Computed values

Calculations on CdSnGeZnO4 (Pm) (shear strain of +1.5% between the [010] and [001] directions) with r2SCAN meta-GGA (remark: without LO-TO splitting) yield an ω_max(Γ) of 617 cm-1.

Calculations on ScLi2BS4 (I-4) with MACE-MPA-0+D3(BJ) (machine-learned potential) yield an elastic stiffness constant C44 of 22.67 GPa, a ν_H of 0.365, a longitudinal sound velocity v_l (polycrystalline) of 5.806 km/s, a polycrystalline transverse sound velocity of 2.678 km/s and a Θ_D (elastic) of 341.1 K.